DFT results

Calculations on platinum incorporated on the carbon sublattice (Pt(C)) in 4H-SiC [P63mc] (polytype 4H, C_k site, neutral charge state, directional average) with PBEsol (partly with r2SCAN force constants) + T-matrix and Boltzmann transport (remark: the same calculation in r2SCAN missed its lab check; rough, as it's largely extrapolated to long waves; from a small supercell, whose images affect the defect strongly) yield a 300 K lattice thermal conductivity at a defect density of 1E21 cm-3 of 28.0 W/mK. Calculations on oxygen in an interstitial position (O(i)) in zincblende AlP [F-43m] (1×10²⁰ cm⁻³ of defects in the -2 charge state, neglecting phonon-carrier scattering) with HSE06 (partly with r2SCAN force constants) + T-matrix and Boltzmann transport (remark: the same calculation in r2SCAN missed its lab check on dopants that give free carriers; the defect's scattering is probably a little low) yield a lattice thermal conductivity κL at 300 K with the defect modeled as a massless force-constant perturbation of 52.2 W/mK. With r2SCAN + T-matrix and Boltzmann transport, we obtain for selenium incorporated on the nitrogen sublattice (Se(N)) in w-AlN (q = +1, defect density 1×10²⁰ cm⁻³, without phonon-carrier scattering, orientational average) (remark: this method missed its lab check on dopants that give free carriers; the defect's scattering is probably a little low) a lattice thermal conductivity κL at 300 K for a boundary mean free path of 20 nm of 27.2 W/mK, a lattice thermal conductivity κL at 300 K for a boundary mean free path of 100 nm of 53.1 W/mK and a lattice thermal conductivity κL at 300 K for a boundary mean free path of 1000 nm of 82.4 W/mK. Calculations on silicon incorporated on the indium sublattice (Si(In)) in ZnInGaO4 [R3m] (ordered cell, defect charge +1, defect density 1e20 cm⁻³, scattering by free carriers not included) with HSE06 (partly with r2SCAN force constants) + T-matrix and Boltzmann transport (remark: the same calculation in r2SCAN missed its lab check on dopants that give free carriers; the defect's scattering is probably a little low; the real, disordered material conducts heat much less well) yield a phonon thermal conductivity normal to the c-axis at 300 K of 24.6 W/mK and a c-axis lattice thermal conductivity κL at 300 K of 18.1 W/mK.